{"formula": "AgCuHgGeTe4", "sg": "I-4", "xc": "HSE06+D3", "heat of formation [eV atom⁻¹]": -0.1}